Bi1 Rh1 Y1 [F-43m]; r2SCAN meta-GGA; permittivity at 633 nm (ε1): 8.6; permittivity at 633 nm (ε2): 11
Cu2 O2 Tl1 [Imma]; r2SCAN + spin-orbit coupling; orbital moments (spins along [0 1 0.01], O): -0.002 μB; orbital moments (spins along a, O): -0.001 μB
Ca1 La2 Sr3 Te6 [C2/m]; r2SCAN+rVV10; mean Bader basin volume (Sr): 20.3 Å³; mean Bader basin volume (Ca): 15.2 Å³; mean Bader basin volume (La): 24.9 Å³; mean Bader basin volume (Te): 48.6 Å³
O6 Sc1 Sr2 Ti1 [C2/m]; HSE06 hybrid DFT; sizes of the largest moments within atomic spheres (O): 0.18 μB